## CdZn3S4(010) (Cm, #8), 3.9 Å thick film
GAM results
remark: doubtful: it includes the strain energy of another functional's geometry
surface energy γ: 0.25 J/m²

## Mg2Zn5O7 (R-3m, #166)
HSE06 results
calculated max. energy gap near EF: 3.478 eV
calculated occupied-unoccupied gap: 3.478 eV

## LaCuGe2 (Cmcm), (001) surface, 8.4 Å film
PET-MAD-S 1.6 (machine-learned potential) results
surface energy γ: 0.92 J/m²

## Cd3SeTe2 (Cc), (010) surface, 20.2 Å film
PBEsol results
ionisation energy: 5.33 eV

## In4PAsSb2(11-20) (P3m1, #156), 4.4 Å thick film
r2SCAN results
electron affinity (EA): 3.55 eV

## RbIF, (101)-oriented film, film thickness ~8 Å, plane indexed on the ordered lattice, Na replacing the outermost Rb atoms
PBEsol results
average nearest-neighbor distance ⟨dNN⟩: 2.409 Å
geometric thickness (center to center of the outermost atoms): 4.870 Å
separation between a replacement atom and the closest atom in the rest of the thin film: 2.169 Å

## Zn17AgSe18 (R3m, #160)
rMS-RPBEl results
remark: doubtful
maximum local spin moment: 0.041 Bohr magnetons

## Ge8Se5S3 (Cm, #8)
rev-vdW-DF2 results
ΔHf: -0.24 eV per atom

## Y3RhPd2InSn2(010) (Amm2, #38), 6.6 Å thick film
PBEsol+DMFT results
largest long-lived d-shell local moment in the paramagnetic state: 0.032 Bohr magnetons
max. instantaneous d moment: 1.163 Bohr magnetons
quasiparticle mass renormalization: 1.012

## Sc5TiAs6 (C2/m, #12)
PBEsol results
electronic density of states near the Fermi level (within about 0.4 eV): 0.296 states/eV per atom
shear modulus (VRH average): 59.99 GPa
polycrystalline Young's modulus (Hill): 149.5 GPa
polycrystalline Poisson's ratio ν (Hill average): 0.246
longitudinal sound velocity vl (polycrystalline): 5.850 km/s
polycrystalline shear wave velocity: 3.394 km/s

## Sc3Ni7P4 (C2/m, #12)
LDA results
electronic density of states near the Fermi level (within about 0.4 eV): 0.611 states/eV per atom

## Ca2In3 (Fdd2, #43)
MS-PBEl results
remark: doubtful: it includes the strain energy of another functional's geometry
ΔHf: -0.46 eV per atom

## Nb3In (P4/mmm, #123), neutral Nb on the In site, 32-site supercell, μ_Nb at the Nb-rich limit
r2SCAN+D3(BJ) results
defect formation enthalpy ΔHf: 0.29 eV

## ScZrTiNbC4 (Imma, #74)
HSE12s+SOC results
electronic density of states near the Fermi level (within about 0.4 eV): 0.128 states/eV per atom

## Sc2Co3Al, (10-10) film, about 9 Å thick (on the ordered crystal's own axes), with Ni for the outermost Co
HSE06 results
electronic density of states near the Fermi level (within about 0.2 eV): 0.420 states/eV per atom
near-EF spin polarization: 27.85 %
maximum local spin moment: 1.815 Bohr magnetons

## In3Ga4P6As (Cm), neutral In interstitial, 28-atom cell
r2SCAN+rVV10 results
calculated max. energy gap near EF: 0.936 eV
calculated occupied-unoccupied gap: 0.000 eV

## Al4PAs3(11-20) (P3m1, #156), 9.9 Å thick film
HISS results
remark: doubtful: it includes the strain energy of another functional's geometry
surface energy γ: 0.84 J/m²

## Hf4TiS10 (P-3m1, #164), neutral S monovacancy (site 2 of 5), 45 atoms/cell
rVV10 results
net spin magnetization integrated over the cell: 1.941 Bohr magnetons
maximum local spin moment: 0.497 Bohr magnetons

## SrMg2Rh(001) (Cmcm, #63), 4.0 Å thick film
SOGGA results
surface energy γ: 0.88 J/m²

## Pt4Pd4Bi(100) (I4/mmm, #139), 12.7 Å thick film
rev-vdW-DF2 results
calculated band-gap energy: 0.00 eV

## γ-Ba4Ta2O9 (P6_3/m, #176), Br-for-O substitution (4-fold site), 1 of 18 replaced
TASK results
net spin magnetization integrated over the cell: 1.026 Bohr magnetons

## zinc tin antimonide (I-42d, #122)
r2SCAN+rVV10 results
calculated occupied-unoccupied gap: 0.158 eV

## Hf2Zr2VS10 (P3m1, #156), As-for-S substitution (site 2 of 10), 1 of 30 replaced
rVV10 results
remark: doubtful: the moment doesn't fit the electron count, so bands are partly filled on this k-mesh
net spin magnetization integrated over the cell: 3.252 Bohr magnetons
maximum local spin moment: 1.192 Bohr magnetons

## Co8N(111) (Fm-3m, #225), 16.4 Å thick film
PBEsol results
electronic density of states near the Fermi level (within about 0.2 eV): 1.052 states/eV per atom
near-EF spin polarization: -49.01 %
maximum local spin moment: 1.970 Bohr magnetons